## gaseous W(vtms)(CO)4, name: tetracarbonyl(vinyltrimethylsilane)tungsten
G0W0@ωB97X-D3(BJ)//ωB97X-D3(BJ) results
remark: not checked against measurements
ionization energy of occupied level 13, counted from the highest, degenerate levels grouped: 14.9 eV
ionization energy of occupied level 14, counted from the highest, degenerate levels grouped: 15.0 eV
ionization energy of occupied level 15, counted from the highest, degenerate levels grouped: 15.1 eV
ionization energy of occupied level 16, counted from the highest, degenerate levels grouped: 15.2 eV
ionization energy of occupied level 17, counted from the highest, degenerate levels grouped: 15.4 eV
ionization energy of occupied level 18, counted from the highest, degenerate levels grouped: 15.6 eV

## gaseous CuCp(NMe3), name: (cyclopentadienyl)(trimethylamine)copper
G0W0@ωB97X-D3(BJ)//ωB97X-D3(BJ) results
remark: not checked against measurements
ionization energy of occupied level 13, counted from the highest, degenerate levels grouped: 16.8 eV
ionization energy of occupied level 14, counted from the highest, degenerate levels grouped: 16.9 eV
ionization energy of occupied level 15, counted from the highest, degenerate levels grouped: 17.2 eV
ionization energy of occupied level 16, counted from the highest, degenerate levels grouped: 20.7 eV
ionization energy of occupied level 17, counted from the highest, degenerate levels grouped: 21.3 eV
ionization energy of occupied level 18, counted from the highest, degenerate levels grouped: 23.8 eV

## gaseous WO2(OMe), name: methoxodioxotungsten
G0W0@ωB97X-D3(BJ)//ωB97X-D3(BJ) results
remark: not checked against measurements
ionization energy of occupied level 13, counted from the highest, degenerate levels grouped: 27.9 eV
ionization energy of occupied level 14, counted from the highest, degenerate levels grouped: 28.3 eV
ionization energy of occupied level 15, counted from the highest, degenerate levels grouped: 31.8 eV

## gaseous GeCl2(NEt2), name: dichloro(diethylamido)germanium
G0W0@ωB97X-D3(BJ)//ωB97X-D3(BJ) results
remark: not checked against measurements
ionization energy of occupied level 13, counted from the highest, degenerate levels grouped: 13.6 eV
ionization energy of occupied level 14, counted from the highest, degenerate levels grouped: 13.8 eV
ionization energy of occupied level 15, counted from the highest, degenerate levels grouped: 14.6 eV
ionization energy of occupied level 16, counted from the highest, degenerate levels grouped: 14.6 eV
ionization energy of occupied level 17, counted from the highest, degenerate levels grouped: 15.2 eV
ionization energy of occupied level 18, counted from the highest, degenerate levels grouped: 16.1 eV

## gaseous ZrPhCl3, name: trichloro(phenyl)zirconium
G0W0@ωB97X-D3(BJ)//ωB97X-D3(BJ) results
remark: not checked against measurements
ionization energy of occupied level 13, counted from the highest, degenerate levels grouped: 17.5 eV
ionization energy of occupied level 14, counted from the highest, degenerate levels grouped: 19.5 eV
ionization energy of occupied level 15, counted from the highest, degenerate levels grouped: 19.9 eV
ionization energy of occupied level 16, counted from the highest, degenerate levels grouped: 23.7 eV
ionization energy of occupied level 17, counted from the highest, degenerate levels grouped: 24.5 eV
ionization energy of occupied level 18, counted from the highest, degenerate levels grouped: 26.6 eV

## gaseous WSCl4, name: tetrachlorosulfidotungsten
G0W0@ωB97X-D3(BJ)//ωB97X-D3(BJ) results
remark: not checked against measurements
ionization energy of occupied level 13, counted from the highest, degenerate levels grouped: 25.7 eV

## gaseous IrCl2Br2, name: dibromodichloroiridium
G0W0@ωB97X-D3(BJ)//ωB97X-D3(BJ) results
remark: not checked against measurements; a ground state's spin is unsure
ionization energy of occupied level 13, counted from the highest, degenerate levels grouped: 13.7 eV
ionization energy of occupied level 14, counted from the highest, degenerate levels grouped: 13.8 eV
ionization energy of occupied level 15, counted from the highest, degenerate levels grouped: 13.9 eV
ionization energy of occupied level 16, counted from the highest, degenerate levels grouped: 13.9 eV
ionization energy of occupied level 17, counted from the highest, degenerate levels grouped: 14.2 eV
ionization energy of occupied level 18, counted from the highest, degenerate levels grouped: 14.6 eV

## gaseous Ru(CO)3(OH2), name: aquatricarbonylruthenium
G0W0@ωB97X-D3(BJ)//ωB97X-D3(BJ) results
remark: not checked against measurements
ionization energy of occupied level 13, counted from the highest, degenerate levels grouped: 34.1 eV

## gaseous Mo(NtBu)(OH), name: (tert-butylimido)(hydroxo)molybdenum
G0W0@ωB97X-D3(BJ)//ωB97X-D3(BJ) results
remark: not checked against measurements
ionization energy of occupied level 13, counted from the highest, degenerate levels grouped: 15.2 eV
ionization energy of occupied level 14, counted from the highest, degenerate levels grouped: 16.5 eV
ionization energy of occupied level 15, counted from the highest, degenerate levels grouped: 17.8 eV
ionization energy of occupied level 16, counted from the highest, degenerate levels grouped: 17.9 eV
ionization energy of occupied level 17, counted from the highest, degenerate levels grouped: 22.3 eV
ionization energy of occupied level 18, counted from the highest, degenerate levels grouped: 22.7 eV

## gaseous Ge(MeCp)2, name: bis(methylcyclopentadienyl)germanium
G0W0@ωB97X-D3(BJ)//ωB97X-D3(BJ) results
ionization energy of occupied level 13, counted from the highest, degenerate levels grouped: 17.4 eV
ionization energy of occupied level 14, counted from the highest, degenerate levels grouped: 17.8 eV

## gaseous Fe(OH)2, name: dihydroxoiron
G0W0@ωB97X-D3(BJ)//ωB97X-D3(BJ) results
remark: not checked against measurements
ionization energy of occupied level 13, counted from the highest, degenerate levels grouped: 16.1 eV
ionization energy of occupied level 14, counted from the highest, degenerate levels grouped: 16.8 eV
ionization energy of occupied level 15, counted from the highest, degenerate levels grouped: 17.4 eV
ionization energy of occupied level 16, counted from the highest, degenerate levels grouped: 29.9 eV

## gaseous Ru(allyl)(CO), name: (allyl)(carbonyl)ruthenium
G0W0@ωB97X-D3(BJ)//ωB97X-D3(BJ) results
remark: not checked against measurements
ionization energy of occupied level 13, counted from the highest, degenerate levels grouped: 14.8 eV
ionization energy of occupied level 14, counted from the highest, degenerate levels grouped: 14.8 eV
ionization energy of occupied level 15, counted from the highest, degenerate levels grouped: 16.4 eV
ionization energy of occupied level 16, counted from the highest, degenerate levels grouped: 18.0 eV
ionization energy of occupied level 17, counted from the highest, degenerate levels grouped: 18.8 eV
ionization energy of occupied level 18, counted from the highest, degenerate levels grouped: 21.7 eV

## gaseous BCl2(OEt), name: dichloro(ethoxy)borane
G0W0@ωB97X-D3(BJ)//ωB97X-D3(BJ) results
ionization energy of occupied level 13, counted from the highest, degenerate levels grouped: 18.4 eV

## gaseous Ga(OMe)2, name: dimethoxogallium
G0W0@ωB97X-D3(BJ)//ωB97X-D3(BJ) results
remark: not checked against measurements
ionization energy of occupied level 13, counted from the highest, degenerate levels grouped: 16.4 eV
ionization energy of occupied level 14, counted from the highest, degenerate levels grouped: 21.8 eV
ionization energy of occupied level 15, counted from the highest, degenerate levels grouped: 22.1 eV
ionization energy of occupied level 16, counted from the highest, degenerate levels grouped: 26.4 eV
ionization energy of occupied level 17, counted from the highest, degenerate levels grouped: 30.4 eV

## gaseous Zr(OMe)4(NH3), name: amminetetramethoxozirconium
G0W0@ωB97X-D3(BJ)//ωB97X-D3(BJ) results
remark: not checked against measurements
ionization energy of occupied level 13, counted from the highest, degenerate levels grouped: 21.3 eV
ionization energy of occupied level 14, counted from the highest, degenerate levels grouped: 28.4 eV
ionization energy of occupied level 15, counted from the highest, degenerate levels grouped: 29.1 eV
ionization energy of occupied level 16, counted from the highest, degenerate levels grouped: 29.6 eV
ionization energy of occupied level 17, counted from the highest, degenerate levels grouped: 36.6 eV

## gaseous W(C6H6), name: (benzene)tungsten
G0W0@ωB97X-D3(BJ)//ωB97X-D3(BJ) results
remark: not checked against measurements; a ground state's spin is unsure
ionization energy of occupied level 13, counted from the highest, degenerate levels grouped: 24.1 eV
ionization energy of occupied level 14, counted from the highest, degenerate levels grouped: 26.8 eV

## gaseous HfCl3(acac), name: (acetylacetonato)trichlorohafnium
G0W0@ωB97X-D3(BJ)//ωB97X-D3(BJ) results
remark: not checked against measurements
ionization energy of occupied level 13, counted from the highest, degenerate levels grouped: 14.6 eV
ionization energy of occupied level 14, counted from the highest, degenerate levels grouped: 15.2 eV
ionization energy of occupied level 15, counted from the highest, degenerate levels grouped: 15.2 eV
ionization energy of occupied level 16, counted from the highest, degenerate levels grouped: 15.7 eV
ionization energy of occupied level 17, counted from the highest, degenerate levels grouped: 15.8 eV
ionization energy of occupied level 18, counted from the highest, degenerate levels grouped: 16.3 eV

## gaseous SnMe2Br, name: bromodimethyltin
G0W0@ωB97X-D3(BJ)//ωB97X-D3(BJ) results
remark: not checked against measurements
ionization energy of occupied level 13, counted from the highest, degenerate levels grouped: 22.5 eV
ionization energy of occupied level 14, counted from the highest, degenerate levels grouped: 23.3 eV

## gaseous Mn(OH)(hfac), name: (hexafluoroacetylacetonato)(hydroxo)manganese
G0W0@ωB97X-D3(BJ)//ωB97X-D3(BJ) results
remark: not checked against measurements
ionization energy of occupied level 13, counted from the highest, degenerate levels grouped: 13.3 eV
ionization energy of occupied level 14, counted from the highest, degenerate levels grouped: 13.5 eV
ionization energy of occupied level 15, counted from the highest, degenerate levels grouped: 14.4 eV
ionization energy of occupied level 16, counted from the highest, degenerate levels grouped: 14.7 eV
ionization energy of occupied level 17, counted from the highest, degenerate levels grouped: 15.2 eV
ionization energy of occupied level 18, counted from the highest, degenerate levels grouped: 15.5 eV

## gaseous AlH(OtBu), name: (tert-butoxo)hydridoaluminium
G0W0@ωB97X-D3(BJ)//ωB97X-D3(BJ) results
remark: not checked against measurements
ionization energy of occupied level 13, counted from the highest, degenerate levels grouped: 18.7 eV
ionization energy of occupied level 14, counted from the highest, degenerate levels grouped: 22.5 eV
ionization energy of occupied level 15, counted from the highest, degenerate levels grouped: 24.9 eV
ionization energy of occupied level 16, counted from the highest, degenerate levels grouped: 30.3 eV

## gaseous RhCp(OH2), name: aqua(cyclopentadienyl)rhodium
G0W0@ωB97X-D3(BJ)//ωB97X-D3(BJ) results
remark: not checked against measurements
ionization energy of occupied level 13, counted from the highest, degenerate levels grouped: 16.3 eV
ionization energy of occupied level 14, counted from the highest, degenerate levels grouped: 16.9 eV
ionization energy of occupied level 15, counted from the highest, degenerate levels grouped: 17.4 eV
ionization energy of occupied level 16, counted from the highest, degenerate levels grouped: 20.1 eV
ionization energy of occupied level 17, counted from the highest, degenerate levels grouped: 21.8 eV
ionization energy of occupied level 18, counted from the highest, degenerate levels grouped: 26.2 eV

## gaseous Ru(CO)4, name: tetracarbonylruthenium
G0W0@ωB97X-D3(BJ)//ωB97X-D3(BJ) results
remark: not checked against measurements
ionization energy of occupied level 13, counted from the highest, degenerate levels grouped: 35.4 eV

## gaseous HiPr-amd, name: N,N'-diisopropylacetamidine
G0W0@ωB97X-D3(BJ)//ωB97X-D3(BJ) results
ionization energy of occupied level 13, counted from the highest, degenerate levels grouped: 15.3 eV
ionization energy of occupied level 14, counted from the highest, degenerate levels grouped: 16.2 eV
ionization energy of occupied level 15, counted from the highest, degenerate levels grouped: 16.6 eV
ionization energy of occupied level 16, counted from the highest, degenerate levels grouped: 17.8 eV
ionization energy of occupied level 17, counted from the highest, degenerate levels grouped: 19.6 eV
ionization energy of occupied level 18, counted from the highest, degenerate levels grouped: 19.9 eV

## gaseous Ni(OH)(dmap), name: (1-dimethylamino-2-propoxo)(hydroxo)nickel
G0W0@ωB97X-D3(BJ)//ωB97X-D3(BJ) results
remark: not checked against measurements
ionization energy of occupied level 13, counted from the highest, degenerate levels grouped: 11.5 eV
ionization energy of occupied level 14, counted from the highest, degenerate levels grouped: 11.9 eV
ionization energy of occupied level 15, counted from the highest, degenerate levels grouped: 12.4 eV
ionization energy of occupied level 16, counted from the highest, degenerate levels grouped: 12.4 eV
ionization energy of occupied level 17, counted from the highest, degenerate levels grouped: 12.4 eV
ionization energy of occupied level 18, counted from the highest, degenerate levels grouped: 12.7 eV